Simulation summary

Q: What does PET-OMat-S (machine-learned potential) give for S_Se in Ti₃NSe [No. 63] (1 out of 6)?
A: The substitutional energy is -0.68 eV.

Q: What does r2SCAN+SOC give for Ta_As in Ag₃AsO₄ [No. 218] (1 out of 4)?
A: The substitutional energy is -4.59 eV.

Q: What does BEEF-vdW give for Sn_Al (site 2 of 2) in InAlO₃ [No. 146] (1 out of 8) (remark: doubtful: the cell isn't fully relaxed)?
A: The substitutional energy is 4.83 eV.

Task: estimate the r2SCAN result for Mn_Ni in Pd₃NiGa₄ [No. 146] (1 out of 4).
Answer: substitutional energy 0.11 eV

Task: estimate the PET-OMat-S (machine-learned potential) result for C_B in La₂Pd₆B [No. 166] (1 out of 4).
Answer: substitutional energy 2.10 eV

Task: estimate the PET-MAD-S 1.6+D3(BJ) (machine-learned potential) result for Hg substituting for Ga in GaAl3PAs3 [Pmm2] (1 in 4).
Answer: substitutional energy 1.51 eV

Q: What does TM give for Pb substituting for Sc in Li2YScSe4 [P2/m] (1 in 4) (remark: doubtful: it includes the strain energy of another functional's geometry)?
A: The substitutional energy is 4.17 eV.

Task: estimate the r2SCAN+SOC result for Ag_Zn (site 3 of 3) in Ti₂Zn₅Sn [No. 55] (1 out of 20) (remark: doubtful: it includes the strain energy of another functional's geometry).
Answer: substitutional energy 0.62 eV

Task: estimate the AM05 result for Pt_Mn in Sr₃MnN₃ [No. 63] (1 out of 4) (remark: doubtful: it includes the strain energy of another functional's geometry).
Answer: substitutional energy 1.53 eV

Q: What does PBEsol give for Li_Zn in ZnSiN₂ [No. 122] (1 out of 8)?
A: The substitutional energy is 0.99 eV.

Q: What does LDA give for Sc substituting for Nb in Hf2NbC3 [P-3m1] (1 in 4) (remark: doubtful: it includes the strain energy of another functional's geometry)?
A: The substitutional energy is -0.31 eV.

Task: estimate the N12 result for Ta substituting for Y in YSc4Hf [Amm2] (1 in 6) (remark: doubtful: it includes the strain energy of another functional's geometry).
Answer: substitutional energy 0.62 eV